According to ωB97M-V//r²SCAN+rVV10, the reaction [C5H7O2]* + Hf(OiPr)4 → OiPr* + [C5H7O2]Hf(OiPr)3 (Hf(OiPr)4 = tetraisopropoxohafnium) at a full inhibitor layer of acetylacetone (enol) (bound by Hacac + NH2* → C5H7O2* + NH3; 3.4 per nm²) on a-Si3N4 surface bearing 4.3 NH2 groups and 4.3 NH groups per nm² (1.16 nm² cell) (remark: not checked against measurements; from a constrained structure, not a true saddle; its edge-sharing tetrahedra may be unusually reactive; one patch of a glass that a learned potential made; the slab has a lower form) has a saddle-point energy relative to the isolated reactants of 3.97 eV.
At the LDA level, wurtzite GaN with B on 4.17% of the cation sites ((0001) film at -3% biaxial strain, one quasi-random Ga46B2N48 cell) (remark: the same calculation in r2SCAN+rVV10 missed its lab check) shows an ε∞ (E ⊥ c) of 5.43 and a high-frequency dielectric constant parallel to the c axis of 5.89.
At the r²SCAN level, an In atom (bonded to 5 O; 3.62 Å from the defect) at interstitial H (charge +1; as a hydroxyl; nearest metals Zn at 2.5 Å, In at 2.6 Å, Ga at 2.6 Å, In at 3.3 Å and Ga at 3.4 Å) in In-Ga-Zn oxide (amorphous, 4:2:3 metal atomic ratio) (remark: not checked against measurements; a learned potential made the glass; includes a lasting rearrangement of the glass; without the cell's charged background, about 0.2 eV higher per unit of positive charge; with the core hole its sign may differ) shows an initial-state contribution to the In 1s binding energy shift from the average over In atoms in the defect-free film of -0.27 eV and an In 1s BE shift (initial state only, same atom, defective minus pristine) of -0.01 eV.
According to r²SCAN+rVV10, the reaction HfCp(NMe2)3 → C11H22HfN3* + H* (by C-H scission; HfCp(NMe2)3 = (cyclopentadienyl)tris(dimethylamido)hafnium) at a full inhibitor layer of butanethiol (bound by BuSH → C4H9S* + ½ H2; 5.7 per nm²) on Ru(0001) (clean surface) (1.57 nm² cell) (remark: not checked against measurements; a surface atom is drawn up, over an unknown barrier; from a constrained structure, not a true saddle; the inhibitors move aside, over an unknown barrier) has a saddle-point energy relative to the isolated reactants of 5.39 eV, a transition-state energy relative to the adsorbed state of 6.09 eV and an ETS(inhibited) − ETS(uninhibited), each at its best site of 8.44 eV.
At the optB88-vdW//rev-vdW-DF2 level, the CCCHCH(O)CHCH ring adsorbed on Mo(110) (remark: the same calculation in rev-vdW-DF2 missed its lab check; some starts fell apart, so it may be short-lived) shows a formation energy E_f with respect to gaseous H2O, CH4 and H2 of 4.85 eV.
According to PBE0-D3(BJ)/SMD//B3LYP-D4 with no outer waters, the aqueous equilibrium [Ti(OH)4(H2O)2] + C2H4O3 ⇌ [Ti(C2H3O3)(OH)3(H2O)] + 2 H2O (ligand, in any protonation state: glycolate) (remark: not checked against measurements, and ωB97M-V/SMD's mean absolute error on binding constants is 8.1 log units) has a decimal logarithm of the equilibrium constant K at 25 °C of 8.1.
According to rev-vdW-DF2, a substitutional Ta impurity at a lattice site 2.5 Å beneath the (110) surface of Cu has a Ta height above the topmost atoms of the clean surface of -2.37 Å, an off-centre displacement of the tantalum atom of 0.10 Å, a nearest-neighbor Ta–Cu distance of 2.52 Å, an atoms-in-molecules (AIM) charge of tantalum of 1.05 e and a maximum displacement of the host atoms of 0.15 Å.
At the r²SCAN level, molybdenum diffusing by the vacancy mechanism in Os (osmium) (P63/mmc) (on Os's site, paired with a vacancy of Os) (remark: this method missed its lab check on differences between solutes) shows an intrinsic diffusion activation energy (equilibrium vacancies) of 6.48 eV and an activation energy of diffusion at a fixed vacancy concentration of 3.21 eV.
At the r²SCAN+rVV10 level, W5 cluster adsorbed on monolayer MoTe2 (lowest heaped or upright form) shows a min. d(W–W), intracluster of 2.33 Å, a nearest-neighbour distance to surface Te of 2.79 Å, a Bader charge transfer from the cluster to the support (positive when the cluster loses electrons) of 0.82 e, a net Hirshfeld spin moment of the cluster of 0.8 Bohr magnetons and an adhesion energy relative to the free cluster frozen in its supported geometry (positive = bound) of 4.27 eV.
At the HISS level, the V_N defect in GaN (gallium nitride) (net spin 0 μB at charge +3 and 1 μB at charge +2) (remark: one charge is never the lowest (negative U); such values missed their lab check) shows an energy released on relaxing charge state +3 from the equilibrium geometry of charge state +2 to its own of 0.93 eV, a Huang–Rhys factor S for relaxation in charge state +3 from the geometry of charge state +2 of 38, a ħΩ (charge +3, +3/+2 configuration coordinate) of 22 meV, an energy released on relaxing charge state +2 from the equilibrium geometry of charge state +3 to its own of 0.99 eV, a Huang–Rhys factor S for relaxation in charge state +2 from the geometry of charge state +3 of 38 and a ħΩ (charge +2, +3/+2 configuration coordinate) of 24 meV.
According to PBEsol on r²SCAN geometries, interstitial Al in amorphous NbN (relaxed from the largest voids, mean over sites) (remark: the same calculation in r2SCAN missed its lab check; a learned potential made the glass; the glass settled further at some sites; single hops understate the barrier to diffusion) has a min Em (single hop) of 1.61 eV and a formation energy of the saddle-point configuration of the lowest-barrier hop, with μ_Al = E(bulk Al) of 1.31 eV.
According to transition-state theory on r²SCAN+rVV10, the reaction [C2H5O]* + HfCp(NMe2)3 → NMe2* + [C2H5O]Hf(C5H5)(NMe2)2 (HfCp(NMe2)3 = (cyclopentadienyl)tris(dimethylamido)hafnium) at a full inhibitor layer of ethanol (bound by EtOH + OH* → C2H5O* + H2O; 5.9 per nm²), less one molecule per cell, on amorphous HfO2 with 6.7 OH per nm² (1.19 nm² cell, gas at 10 Pa) (remark: not checked against measurements; a higher saddle may lie on the way; from a constrained structure, not a true saddle; in the adsorbed product the ligand only bridges to the surface; one patch of a glass that a learned potential made; other bonds change too; the constraint may raise the top; the separated products may be too high; with estimated vibrations) has a log10 of the net rate per site in s⁻¹ at 150 °C, ignoring competing reactions of -30.6, a log10 of the net rate per site in s⁻¹ at 250 °C, ignoring competing reactions of -26.2 and a log10 of the net rate per site in s⁻¹ at 350 °C, ignoring competing reactions of -23.1.
According to CCSD(T)//ωB97X-D3(BJ), the gas-phase dissociative electron attachment e⁻ + GaMe(NCO) → Ga(NCO) + CH3⁻ (remark: not checked against measurements) has a thermodynamic threshold (T = 0 K) of 0.83 eV.
At the RPBE + harmonic transition-state theory on rescaled r²SCAN geometries and vibrations level, diffusion of interstitial fluorine in Al (aluminum) (Fm-3m) (under 1 bar each of HF and H2, as if the solution stayed dilute and no compound formed) (remark: not checked against measurements) shows a log₁₀ of the permeability Φ (atoms m⁻¹ s⁻¹) at 100 °C of -0.4, a log₁₀ of the permeability Φ (atoms m⁻¹ s⁻¹) at 400 °C of 7.9 and a log₁₀ of the permeability Φ (atoms m⁻¹ s⁻¹) at 800 °C of 11.8.
At the HSE06 on r²SCAN+rVV10 geometries level, 2H-MoTe2 (P63/mmc) with P on 6.25% of the Te sites (1.6×10²¹ cm⁻³) (bulk layered crystal, periodic array of neutral dopants, at the undoped r2SCAN+rVV10 lattice, no spin-orbit coupling) (remark: not checked against measurements; its carriers are neither clearly free nor bound; the valence band edge is ill-defined) shows a calculated mean energy of the in-gap impurity band above the valence band maximum of 0.25 eV, a calculated bottom of the impurity band in the band gap, measured from the valence band maximum of -0.08 eV, a calculated upper edge of the in-gap impurity band relative to the VBM of 0.82 eV, a proportion of in-gap impurity band states occupied by electrons of 50 %, a P contribution to the impurity band in the band gap of 12 % and a proportion of the impurity-induced gap states on the phosphorus atom's nearest neighbours of 48 %.
At the RPBE level, a 6-atom Mo cluster on TiN(111), with a full layer of O in the places of the next N, and H on one O in three (lowest form found, unreacted with the surface) (remark: the same calculation in r2SCAN+rVV10 missed its lab check; rests on an intact structure that is metastable against reacting with the surface; an idealized termination) shows an average adatom–adatom binding energy per atom of the cluster, isolated-adatom reference (positive = attractive) of 2.16 eV, an energy required to detach a single atom from the cluster onto the bare surface as an isolated adatom of 3.47 eV, a per-atom energy with the bulk metal as zero of 2.34 eV, an E_bind per atom, free-atom reference (positive = stable) of 3.31 eV, an energy cost of dividing into two surface-bound clusters with 4 and 2 atoms of 4.42 eV and an energy cost of dividing into two surface-bound clusters with 3 and 3 atoms of 4.84 eV.
According to ωB97M-V/SMD//B3LYP-D4, the aqueous cleavage of the As-O bond of As(OH)2-OAs(OH)2 (a cluster model of the native oxide of a III-V compound of As) by water (3 further explicit waters, in pure water, associative path) (remark: this method missed its lab check) has a Gibbs energy change ΔG for forming the prereaction complex from the separated reactants at 25 °C of 15.6 kJ mol⁻¹, a Gibbs energy of the addition intermediate at 25 °C measured from the isolated reactants of 83.0 kJ mol⁻¹ and a G(product complex) − G(separated reactants) at 25 °C of 11.7 kJ mol⁻¹.
According to r²SCAN, the asymmetric 45.0° grain boundary (4 -4 1)/(-1 -14 10) (Σ99) in fcc Rh has a largest interstitial void radius (void center to nearest nucleus) of 2.16 Å.
According to B2GP-PLYP-D3(BJ)//ωB97X-D3(BJ), the reaction SbFCl2(g) + e⁻ → SbFCl⁻(g) + Cl(g) (remark: not checked against measurements; a ground state's spin is unsure) has a thermodynamic threshold (T = 0 K) of 1.85 eV.
At the ωB97M-V//ωB97X-D3(BJ) level, the electron-induced loss of a singly charged bromine cation from gas-phase GeF2Br2 leaving neutral GeF2Br and 2 free electrons (remark: not checked against measurements) shows a thermodynamic threshold (T = 0 K) of 14.88 eV.
According to r²SCAN on r²SCAN+rVV10 geometries, a surface Si atom (bonded to 2 Co and 2 Si, and to S of the adsorbate; level with the adsorbate-free surface's top heavy atom; one of 2 alike) beside adsorbed atomic S on (111)-oriented CoSi2 with a bare surface ending in the atomic planes Si, Co, Si (coverage 0.91 per nm²) (remark: a bond of the surface opens) has a Bader effective charge of silicon in the ground state of 0.60 e and a final-state Bader charge of Si, including the core-hole charge of -0.23 e.
At the RPBE-D3//r²SCAN+rVV10 level, the HCl adsorption complex on Si0.5Ge0.5(100)-(2x1) at an chlorine coverage of one atom per dimer atom (coverage 0.82 per nm², intact) (remark: not checked against measurements; one random arrangement of the alloy) shows an adsorption energy, negative when adsorption is favourable of -0.15 eV.
According to r²SCAN + T-matrix and Boltzmann transport, the Se_As defect in AlAs (aluminum arsenide) (charge +1, no free-carrier scattering, 1e20 defects/cm³) (remark: this method missed its lab check on dopants that give free carriers; the defect's scattering is probably a little low; the change in the bonds probably reaches beyond the atoms calculated) has a phononic thermal conductivity kph at 200 K of 141 W/mK, a phononic thermal conductivity kph at 400 K of 62.6 W/mK and a phononic thermal conductivity kph at 600 K of 38.0 W/mK.
At the RPBE level, Pt_3 cluster on the clean distorted cubic TaN(100) surface (unreacted with the surface) (remark: the same calculation in r2SCAN+rVV10 missed its lab check; a soft, vacancy-free slab, unlike the real crystal) shows an energy of the heaped or upright form less the flat-lying form of 1.27 eV.